Calculated properties

The (1 1 1) surface of diamond (C) (H-capped slab of thickness 6.2 Å) was studied in r²SCAN, where its ionization potential (IP) equals 3.89 eV. orthorhombic CsRb$_{3}$Na$_{2}$O$_{6}$ (Pmm2, No. 25) was studied in MACE-MPA-0 (machine-learned potential), where its highest phonon frequency at q = 0 for the cell used in the calculation equals 827.2 cm⁻¹. Within HSE, a sheet of Hf4ZrS10 is found to have an E$_{vac}$ − E$_{CBM}$ of 4.93 eV. the CrB-type SrSi(1 0 0) surface (9.6 Å thick) was studied in GGA-PBE, where its average nearest-neighbor distance equals 2.843 angstrom, its z$_{max}$ − z$_{min}$ of the slab's atomic positions equals 7.487 angstrom and its minimum interatomic distance equals 2.415 angstrom. A neutral H interstitial (H$_{\mathrm{i}}$) in wurtzite AlAs (P6$_{3}$mc, No. 186) (36-atom supercell, As-rich conditions) was studied in PET-OMat-S (machine-learned potential), where its E$_{form}$ equals 1.30 eV. Within GGA-PBE, a neutral Se-site vacancy (V$_{\mathrm{Se}}$) in trigonal Cd$_{2}$SeTe (P3m1, No. 156) (simulation box of 36 atoms) is found to have an average displacement of first-nearest-neighbor atoms away from the defect site of -0.014 angstrom and a maximum displacement of a host atom from its unrelaxed position of 0.848 angstrom. triclinic Zn$_{3}$CdHg$_{2}$S$_{6}$ (P1, No. 1) was studied in PBE+D3(BJ) (remark: doubtful: it includes the strain energy of another functional's geometry), where its ΔH$_{f}$ equals -0.63 eV/atom. the hexagonal CdAg(11$\bar{2}$0) surface (P$\bar{6}$m2, No. 187) (9.0 Å thick) was studied in MACE-MPA-0 (machine-learned potential), where its surface energy equals 0.65 J m⁻². Within GGA-PBEsol, w-BN is found to have an a-axis lattice constant of 2.542 angstrom, a length of lattice vector c of 4.205 angstrom, a density ρ of 3.501 g/cm^3, an average nearest-neighbor distance of 1.560 angstrom and an average distance d$_{avg}$ from B to the 4 nearest atoms of 1.564 angstrom. Experimentally, it has a = 2.55 Å (wurtzite, 300 K) and a density of 3.49 g/cm³ (wurtzite, 296 K). Within LDA, the (11-20) surface of In2GaPAs2 (P3m1) (8.3 Å film) is found to have an ionization potential (IP) of 5.13 eV. Within GGA-PBEsol, tetragonal RuCuAl$_{4}$ (I422, No. 97) is found to have a frequency of the lowest Γ-point optical mode (negative values denote imaginary frequencies) of 148.5 cm⁻¹. Within GGA-PBE, NbWMo2 (Cmm2) is found to have an electronic density of states near the Fermi level (within about 0.4 eV) of 0.542 states/eV per atom. the hexagonal TiMoN$_{2}$(11$\bar{2}$0) surface (P$\bar{6}$m2, No. 187) (8.6 Å thick) was studied in GGA-PBE, where its work function equals 3.70 eV. Within PBE+D3, Bi incorporated on the Te sublattice (Bi$_{\mathrm{Te}}$) in sphalerite-type CdTe (substitution level 1/16) (remark: doubtful) is found to have a total magnetic moment per cell of 0.000 Bohr magnetons and a maximum spin magnetic moment on a single atom of 0.000 Bohr magnetons. Within WC, N incorporated on the O sublattice (N$_{\mathrm{O}}$) in tetragonal CuO (P4$_{2}$/mmc, No. 131) (6.25% N-doped) is found to have an electronic density of states near the Fermi level (within about 0.4 eV) of 0.536 states/eV per atom. Mo substituting for Fe in Ni3Fe (I4/mmm) (1 in 8) was studied in MACE-MPA-0 (machine-learned potential), where its ΔE$_{sub}$ equals 0.27 eV. Te incorporated on the Se sublattice (Te$_{\mathrm{Se}}$) (6-fold site) in trigonal Bi$_{2}$Se (P$\bar{3}$m1, No. 164) (substitution level 1/12) was studied in LDA, where its ΔE$_{sub}$ equals 0.28 eV. Within GGA-PBE, neutral antisite Re on the Si sublattice (Re$_{\mathrm{Si}}$) (6-fold site) in trigonal NbReSi (P31m, No. 157) (simulation box of 27 atoms) is found to have an electronic density of states near the Fermi level (within about 0.4 eV) of 0.578 states/eV per atom. Within LDA, a neutral As-site vacancy (V$_{\mathrm{As}}$) in rhombohedral Ga$_{3}$AlP$_{3}$As (R3m, No. 160) (pure-element reservoirs, 32-atom supercell) (remark: doubtful: it includes the strain energy of another functional's geometry) is found to have an E$_{form}$ of 3.59 eV. A (100)-oriented film of GeO$_{2}$ (slab thickness of about 11 Å) was studied in GGA-PBE, where its theoretical band-gap energy equals 2.16 eV. C incorporated on the N sublattice (C$_{\mathrm{N}}$) (next to 6 W) in hexagonal TaW$_{2}$Mo$_{2}$N$_{5}$ (P$\bar{6}$m2, No. 187) (5% C-doped) was studied in r²SCAN, where its electronic density of states near the Fermi level (within about 0.4 eV) equals 0.464 states/eV per atom. tetragonal BAlSb$_{2}$ (P$\bar{4}$m2, No. 115) was studied in PBEsol+D3(BJ), where its theoretical gap between the highest occupied and lowest unoccupied levels equals 0.069 eV. the hcp Au(10$\bar{1}$0) surface (P6$_{3}$/mmc, No. 194) (15.1 Å thick) was studied in GGA-PBE, where its electronic density of states near the Fermi level (within about 0.4 eV) equals 0.329 states/eV per atom. Within GGA-PBEsol, rhombohedral AlGa$_{3}$As$_{3}$P (R3m, No. 160) (remark: doubtful) is found to have a mean electronic dielectric constant ε$_{∞}$ of 12.03 and a long-wavelength index of refraction (isotropic average) of 3.468. Within PBE+D3(BJ), P incorporated on the Se sublattice (P$_{\mathrm{Se}}$) in hexagonal NbWSe$_{2}$Te$_{2}$ (P$\bar{6}$m2, No. 187) (substitution level 1/8) is found to have a ΔE$_{sub}$ of 0.92 eV. Within LDA, an atomically thin sheet of monoclinic SnSTe (Pm, No. 6) (number of layers: 2) (remark: doubtful) is found to have a work function of 5.75 eV. The (010) surface of FeCoAs2 (Pmn21) (15.6 Å film) was studied in GGA-PBEsol (remark: doubtful), where its work function equals 4.79 eV. Within MACE-MPA-0 (machine-learned potential), a neutral N-site vacancy (V$_{\mathrm{N}}$) (next to 3 Si) in rhombohedral Zr$_{3}$Si$_{3}$N$_{8}$ (R3, No. 146) (pure-element reservoirs, 28-atom supercell) is found to have an E$_{form}$ of 3.28 eV. Within PET-OMat-S (machine-learned potential), the monoclinic Ni$_{2}$Cu$_{3}$(0 0 1) surface (C2/m, No. 12) (3.9 Å thick) is found to have a surface energy of 2.39 J m⁻². the tetragonal SnP(1 0 0) surface (9.5 Å thick) was studied in PET-OMAD-S (machine-learned potential), where its surface energy equals 0.73 J m⁻². Within GGA-PBEsol, the tetragonal Al$_{2}$Cd(1 0 0) surface (I4/mmm, No. 139) (10.6 Å thick) is found to have an electronic density of states near the Fermi level (within about 0.2 eV) of 0.387 states/eV per atom. Within MACE-MPA-0 (machine-learned potential), a neutral Cd vacancy in MgCdZnO3 (Imm2) (30-atom cell, from the pure elements) is found to have an E$_{form}$ of 3.64 eV.